r2SCAN on HSE06 geometries run on HfO2 in Pca21, Si on Hf's site next to Zr on Hf's site, charge -1, spin 1/2, about C1 symmetry, nucleus: O with 1 Si at 1.71 Å and 2 Hf at 2.11 to 2.23 Å, 1.71 Å from the atom with the most spin (remark: the electron may be partly the host's own; in a test radical the isotropic part was over 25% off the all-electron value) finished: ¹⁷O isotropic hyperfine coupling constant = -53.5 MHz, anisotropic part b of the ¹⁷O hyperfine interaction (A∥ = a_iso + 2b) = -7.51 MHz
r2SCAN on HSE06 geometries run on monoclinic ZrO2 in P21/c, Os on Zr's site, charge +1, spin 3/2, about C1 symmetry, nucleus: O with 1 Os at 1.90 Å and 2 Zr at 2.12 to 2.23 Å, 1.9 Å from the atom with the most spin (remark: in a test radical the isotropic part was over 25% off the all-electron value) finished: ¹⁷O isotropic hyperfine coupling constant = -9.42 MHz, anisotropic part b of the ¹⁷O hyperfine interaction (A∥ = a_iso + 2b) = 5.10 MHz
DD-PBE0 on HSE06 geometries run on monoclinic Ga₂O₃, pair made of Hf replacing Ga and Zn replacing Ga, charge +1, spin 1/2, on the Ga site with 4 O at a mean 1.84 Å and the Ga site with 6 O at a mean 2.00 Å, about C1 symmetry, nucleus: O with 2 Ga at 1.90 to 2.02 Å and 1 Zn at 1.98 Å, with the most spin finished: ¹⁷O isotropic hyperfine coupling constant = -74.3 MHz, anisotropic part b of the ¹⁷O hyperfine interaction (A∥ = a_iso + 2b) = -110 MHz, ¹⁷O NQCC = -9.54 MHz, spin-up minus spin-down electron count in the atom's Voronoi cell = 0.704 electrons
PBEsol on HSE06 geometries run on alpha-Al₂O₃, Mo interstitial, charge +1, spin 1/2, about Ci symmetry, nucleus: O with 4 Al at 1.87 to 2.17 Å and 1 Mo at 2.12 Å, 2.12 Å from the atom with the most spin, mean of 2 alike finished: ¹⁷O isotropic hyperfine coupling constant = -0.29 MHz, anisotropic part b of the ¹⁷O hyperfine interaction (A∥ = a_iso + 2b) = -5.88 MHz, ¹⁷O NQCC = -1.22 MHz, spin-up minus spin-down electron count in the atom's Voronoi cell = 0.048 electrons